crystal & symmetry & case & functional & remark & result \\
\hline
rhombohedral ordered In0.375Al0.625P & R3m, #160 & neutral interstitial Al (Al_i), supercell size: 48 atoms & PBEsol & doubtful & net spin magnetisation per cell 0.087 μB; largest local magnetic moment (spin contribution) 0.002 μB \\
hexagonal MgGd3AlS7 & P6_3, #173 & neutral Mg on the Gd site (Mg_Gd), supercell size: 24 atoms & PBEsol & doubtful & net spin magnetisation per cell 34.69 μB; largest local magnetic moment (spin contribution) 6.929 μB \\
orthorhombic TiGeO4 & Pmmm, #47 & O-site Cl (Cl_O) (next to 1 Ge and 2 Ti), 1 in every 24 substituted & TASK & - & net spin magnetisation per cell 1 μB; largest local magnetic moment (spin contribution) 0.526 μB \\
monoclinic Ca4O3F2 & C2/m, #12 & O-site N (N_O) (6-fold site), 1 in every 9 substituted & PBEsol & - & net spin magnetisation per cell 1 μB \\
CoPd9Cu2 & P4/mmm & neutral H interstitial, 48-atom cell & r2SCAN+rVV10 & not the ground state; doubtful & net spin magnetisation per cell 15.33 μB \\
monoclinic LaVO4 & - & La-site Ce (Ce_La), 1 in every 4 substituted & rMS-RPBEl & - & net spin magnetisation per cell 1 μB; largest local magnetic moment (spin contribution) 0.897 μB \\
Cs4Au2AsBi & Amm2 & Sn substituting for Bi, 1 in 4 & r2SCAN & - & net spin magnetisation per cell 1 μB; largest local magnetic moment (spin contribution) 0.193 μB \\
monoclinic Cd2ZnS3 & Cm, #8 & S-site P (P_S) (site 5 of 6), 1 in every 18 substituted & r2SCAN+D3(BJ) & - & net spin magnetisation per cell 1 μB; largest local magnetic moment (spin contribution) 0.286 μB \\
tetragonal TiS2 & I4/m, #87 & neutral vacant S site (Va_S) (site 1 of 2), supercell size: 36 atoms & r2SCAN+D3(BJ)-ATM & doubtful: the moment doesn't fit the electron count, so bands are partly filled on this k-mesh & net spin magnetisation per cell 0.667 μB; largest local magnetic moment (spin contribution) 0.401 μB \\
NaSeAsS & Cc & neutral As vacancy, 32-atom cell & PBEsol & doubtful & net spin magnetisation per cell 0.105 μB; largest local magnetic moment (spin contribution) 0.024 μB \\
rhombohedral MoBiF6 & R-3, #148 & Bi-site Sb (Sb_Bi), 1 in every 4 substituted & PBEsol+SOC & - & net spin magnetisation per cell 11.93 μB; largest local magnetic moment (spin contribution) 2.503 μB; max. abs. orbital moment on a single atom 0.112 μB \\
HfSn4SSe9 & - & Se-site As (As_Se) (site 2 of 9) in a sheet, 1 in every 18 substituted & HSE06 & doubtful & net spin magnetisation per cell 0.000 μB; largest local magnetic moment (spin contribution) 0.000 μB \\
1T-SnSe2 & - & Sn-site vanadium, doped with 25% vanadium & r2SCAN+rVV10 & doubtful: the moment doesn't fit the electron count, so bands are partly filled on this k-mesh & net spin magnetisation per cell 1.554 μB; largest local magnetic moment (spin contribution) 1.621 μB \\
wurtz-kesterite Cu2ZnSiS4 & - & Si-site Bi (Bi_Si), 1 in every 4 substituted & PBEsol & doubtful: the moment doesn't fit the electron count, so bands are partly filled on this k-mesh & net spin magnetisation per cell 0.773 μB; largest local magnetic moment (spin contribution) 0.081 μB \\
chalcopyrite CuGaS2 & I-42d & Ta substituting for Ga, 1 in 8 & PBEsol+SOC & doubtful: the moment doesn't fit the electron count, so bands are partly filled on this k-mesh & net spin magnetisation per cell 1.89 μB; largest local magnetic moment (spin contribution) 1.024 μB; max. abs. orbital moment on a single atom 0.171 μB \\
tetragonal AgBiW2O8 & I-4, #82 & neutral H interstitial (H_i), supercell size: 24 atoms & r2SCAN & - & net spin magnetisation per cell 1 μB \\
theta-Al2O3 & C2/m & neutral Al vacancy (4-fold site), 30-atom cell & r2SCAN & - & net spin magnetisation per cell 3 μB; largest local magnetic moment (spin contribution) 0.714 μB \\
cubic TiMnIrGe & F-43m, #216 & neutral vacant Ti site (Va_Ti), supercell size: 32 atoms & PBEsol0 & doubtful & net spin magnetisation per cell 4 μB; largest local magnetic moment (spin contribution) 1.599 μB \\
orthorhombic MgSeO3 & Pnma, #62 & O-site P (P_O) (site 2 of 2), 1 in every 24 substituted & TM & - & net spin magnetisation per cell 1 μB; largest local magnetic moment (spin contribution) 0.319 μB \\
monoclinic ScIn6GaN8 & Pm, #6 & neutral interstitial N (N_i), supercell size: 32 atoms & PBEsol & - & net spin magnetisation per cell 0.969 μB; largest local magnetic moment (spin contribution) 0.268 μB \\
trigonal ScTeI & P3m1, #156 & neutral vacant Te site (Va_Te), supercell size: 27 atoms & HLE17 & - & net spin magnetisation per cell 2 μB; largest local magnetic moment (spin contribution) 0.453 μB \\
Ba2CN2BrI & Cm & neutral I vacancy, 28-atom cell & BEEF-vdW & - & net spin magnetisation per cell 1 μB; largest local magnetic moment (spin contribution) 0.022 μB \\
monoclinic Ca2AlBiO6 & P2_1/c, #14 & Bi-site Mo (Mo_Bi), 1 in every 4 substituted & LDA & - & net spin magnetisation per cell 1 μB; largest local magnetic moment (spin contribution) 0.243 μB \\
cubic perovskite TlMnCl3 & - & neutral Li interstitial (Li_i), supercell size: 30 atoms & EV93 & doubtful: the moment doesn't fit the electron count, so bands are partly filled on this k-mesh & net spin magnetisation per cell 0.848 μB; largest local magnetic moment (spin contribution) 4.399 μB \\
orthorhombic perovskite ZnGeO3 & - & Ge-site Bi (Bi_Ge), 1 in every 8 substituted & r2SCAN+D3(BJ) & doubtful: the k-mesh, or the interpolation on it, may be too coarse & net spin magnetisation per cell 0.926 μB \\
trigonal CsKSeF6 & P312, #149 & neutral interstitial K (K_i), supercell size: 27 atoms & MS-PBEl & - & net spin magnetisation per cell 1 μB; largest local magnetic moment (spin contribution) 0.182 μB \\
InGa3TeSe3 & P3m1 & neutral In-on-Te antisite, 32-atom cell & r2SCAN+D3(BJ)-ATM & doubtful: the moment doesn't fit the electron count, so bands are partly filled on this k-mesh & net spin magnetisation per cell 0.778 μB; largest local magnetic moment (spin contribution) 0.115 μB \\
orthorhombic ZnSiO3 & Ibam, #72 & Zn-site Co (Co_Zn), 1 in every 8 substituted & PBEsol & - & net spin magnetisation per cell 3 μB; largest local magnetic moment (spin contribution) 2.436 μB \\
hexagonal WMo2Se2Te4 & P-6m2, #187 & Te-site As (As_Te) (site 2 of 2), 1 in every 16 substituted & PBEsol & doubtful: the moment doesn't fit the electron count, so bands are partly filled on this k-mesh & net spin magnetisation per cell 0.738 μB; largest local magnetic moment (spin contribution) 0.143 μB \\
rhombohedral ScCu2InO4 & R-3m, #166 & neutral Cu on the Sc site (Cu_Sc), supercell size: 32 atoms & LAK & doubtful & net spin magnetisation per cell 2 μB \\
cubic NaLi2Sb & Fm-3m, #225 & neutral Li on the Sb site (Li_Sb), supercell size: 32 atoms & PBEsol+D3(BJ) & doubtful: the moment doesn't fit the electron count, so bands are partly filled on this k-mesh & net spin magnetisation per cell 0.839 μB; largest local magnetic moment (spin contribution) 0.190 μB \\
ε-InSe & - & Se-site vanadium (site 1 of 2), 1 in every 16 substituted & LDA & doubtful: the moment doesn't fit the electron count, so bands are partly filled on this k-mesh & net spin magnetisation per cell 3.534 μB; largest local magnetic moment (spin contribution) 2.647 μB \\